DFT results

1. half-Heusler MgNiBi (F-43m), (110) surface, ending in MgNiBi over MgNiBi: r²SCAN outer atoms move out from slab middle (Mg) -0.08 Å, outer atoms move out from slab middle (Bi) 0.10 Å, outer atoms move out from slab middle (Ni) -0.17 Å
2. C2H10Ga2Ge4N2O12 (P-1), (-111) surface, ending in Ga over O: r2SCAN+rVV10 outer atoms move out from slab middle (Ga) -1.14 Å
3. K2NiF4-type calcium orthogermanate(001), terminated by O over Ca: r²SCAN outer atoms move out from slab middle (O) 0.00 Å
4. GeSi$_{2}$S$_{6}$(11-1) (C2/c, no. 15), terminated by S over S and SiS: r²SCAN outer atoms move out from slab middle (S) -0.18 Å
5. CaIr$_{2}$O$_{6}$(110) (Pnma, no. 62), terminated by O over O, O and O: r²SCAN outer atoms move out from slab middle (O) 0.66 Å
6. CsLa$_{2}$CuSe$_{4}$(130) (Cmcm, no. 63), terminated by a half layer of Cu over Cs: r2SCAN+rVV10 outer atoms move out from slab middle (Cu) -0.72 Å
7. ZnVO$_{3}$(010) (Cmcm, no. 63), terminated by O over ZnV: r2SCAN+U outer atoms move out from slab middle (O) -0.02 Å
8. HoPd2Ge2 (101) surface (I4/mmm), top layer half a layer of Ho, then Pd: r²SCAN outer atoms move out from slab middle (Ho) -0.52 Å
9. double perovskite La$_{2}$NiIrO$_{6}$(11-3), terminated by O over 3 O: r²SCAN outer atoms move out from slab middle (O) -0.38 Å
10. MgIn2F4 (C2/c), (110) surface, ending in In over F: r²SCAN outer atoms move out from slab middle (In) -0.39 Å
11. YbSb2S4 (100) surface (Pnma), top layer S, then YbS and Sb: r²SCAN outer atoms move out from slab middle (S) 0.01 Å
12. Ti$_{2}$S$_{3}$ (titanium sesquisulfide) (R-3, no. 148), (0001) surface plane, terminated by a half layer of Ti over 3 S: r²SCAN outer atoms move out from slab middle (Ti) -0.45 Å
13. Bi$_{2}$MgS$_{4}$(100) (C2/m, no. 12), terminated by Bi over S: r²SCAN outer atoms move out from slab middle (Bi) -0.14 Å
14. Ba$_{2}$HfO$_{4}$(100) (I4/mmm, no. 139), terminated by Ba$_{2}$HfO$_{4}$ over Ba$_{2}$HfO$_{4}$: r²SCAN outer atoms move out from slab middle (Hf) -0.14 Å, outer atoms move out from slab middle (Ba) -0.13 Å
15. BaSn3 (P63/mmc), (0001) surface, ending in BaSn3 over BaSn3: r²SCAN outer atoms move out from slab middle (Ba) -0.15 Å, outer atoms move out from slab middle (Sn) 0.08 Å
16. La$_{4}$PSe$_{3}$(110) (Cmmm, no. 65), terminated by a half layer of Se over 2 La: r2SCAN+rVV10 outer atoms move out from slab middle (Se) -0.15 Å
17. wurtzite-stannite Ag$_{2}$HgSnS$_{4}$(010), terminated by Ag$_{2}$S$_{2}$ over S: r2SCAN+rVV10 outer atoms move out from slab middle (Ag) -0.59 Å, outer atoms move out from slab middle (S) 0.15 Å
18. TaW$_{3}$(010) (Cmcm, no. 63), terminated by TaW$_{3}$ over TaW$_{3}$: r²SCAN outer atoms move out from slab middle (Ta) 0.00 Å, outer atoms move out from slab middle (W) -0.08 Å
19. KNd$_{2}$CuS$_{4}$(001) (Cmcm, no. 63), terminated by a half layer of KCuS over S: r²SCAN outer atoms move out from slab middle (Cu) -0.26 Å, outer atoms move out from slab middle (S) 0.07 Å, outer atoms move out from slab middle (K) -0.38 Å
20. PrCo2B2C (101) surface (I4/mmm), top layer half a layer of Pr, then Co: r²SCAN outer atoms move out from slab middle (Pr) -0.13 Å
21. ScPS$_{4}$ (scandium thiophosphate) (P-1, no. 2), (010) surface plane, terminated by S over S and P: r2SCAN+rVV10 outer atoms move out from slab middle (S) 0.01 Å
22. titanium tin carbide MAX phase(10-10) (P6$_{3}$/mmc, no. 194), terminated by Sn (out of Ti$_{2}$Sn) over 2 Ti (out of Ti$_{2}$Sn) and 2 C: r²SCAN outer atoms move out from slab middle (Sn) 0.08 Å
23. ZrNi$_{4}$Sn(100) (F-43m, no. 216), terminated by a half layer of Zr over 2 Ni: r²SCAN outer atoms move out from slab middle (Zr) -0.47 Å
24. ErGa(001) (Cmcm, no. 63), terminated by ErGa over ErGa: r²SCAN outer atoms move out from slab middle (Er) -0.09 Å, outer atoms move out from slab middle (Ga) -0.06 Å
25. Y$_{6}$FeSb$_{2}$(10-10) (P-62m, no. 189), terminated by Y over Sb and Y: r2SCAN+rVV10 outer atoms move out from slab middle (Y) -0.18 Å
26. ordered HgTe$_{0.25}$Se$_{0.75}$(010) (Pmn2$_{1}$, no. 31), terminated by HgTe over HgSe: r2SCAN+rVV10 outer atoms move out from slab middle (Te) 0.34 Å, outer atoms move out from slab middle (Hg) -0.73 Å
27. G-phase Ta$_{6}$Co$_{16}$Si$_{7}$(100), terminated by a half layer of Si over Ta: r²SCAN outer atoms move out from slab middle (Si) -0.19 Å
28. SrSn$_{4}$(150) (Cmcm, no. 63), terminated by SrSn over 6 Sn: r²SCAN outer atoms move out from slab middle (Sn) -0.30 Å, outer atoms move out from slab middle (Sr) 0.10 Å
29. YRuO$_{4}$(10-1) (P2$_{1}$/c, no. 14), terminated by Y over RuO: r²SCAN outer atoms move out from slab middle (Y) -0.45 Å
30. PbTaS2 (P63/mmc), (10-11) surface, ending in half a plane of Pb over S: r²SCAN outer atoms move out from slab middle (Pb) -0.03 Å
31. CsNiI$_{3}$(11-20) (P6$_{3}$/mmc, no. 194), terminated by I over CsNiI: r2SCAN+U+rVV10 outer atoms move out from slab middle (I) -0.06 Å
32. Ba$_{2}$Cu$_{2}$ThS$_{5}$(100) (C2/m, no. 12), terminated by Ba over S: r²SCAN outer atoms move out from slab middle (Ba) -0.46 Å